First-principles data

| Crystal | Symmetry | Functional | Result |
|---|---|---|---|
| tetragonal RhTlNaF6 | P42nm | r2SCAN | formation energy -2.11 eV per atom |
| orthorhombic Ta3NpO10 | Fddd | r2SCAN | magnetic moment 0.00 μB per atom |
| orthorhombic InAg2Ac2 | Cmmm | r2SCAN | states at the Fermi level per eV per atom of its element (Ac 6d) 0.78; states at the Fermi level per eV per atom of its element (Ac 5f) 0.13; states at the Fermi level per eV per atom of its element (Ag 4d) 0.034; states at the Fermi level per eV per atom of its element (In 5s) 0.037; states at the Fermi level per eV per atom of its element (In 5p) 0.56 |
| orthorhombic ZnCaBaP2 | Cmc21 | r²SCAN+rVV10 | electron density of states mass 0.47 m_e; effective density of conduction states at 300 K 8.2e+18 per cm³; distance to the next conduction band 1.22 eV; hole mass 0.58 m_e; hole density of states mass 1.0 m_e; effective density of valence states at 300 K 2.5e+19 per cm³ |
| orthorhombic Pd5Fe2V | Pbam | r2SCAN | nearest neighbours (V–Pd) 2.66 Å; nearest neighbours (Fe–Pd) 2.67 Å |
| Ba8Cr3N8 | C2/m | r²SCAN shifted to the HSE06 gap | theoretical onset above band gap 0.05 eV; onset of direct absorption at 10 per μm 0.66 eV; direct absorption at 589 nm 15 per μm; efficiency of an ideal solar cell 0.5 μm thick by direct absorption 5.8 % |
| Y4NiPt3 | Pm | r2SCAN | nearest neighbours (Ni–Pt) 2.70 Å; nearest neighbours (Y–Pt) 2.86 Å |
| triclinic BiPbF5 | P1 | r2SCAN | electron effective mass 1.30 electron masses |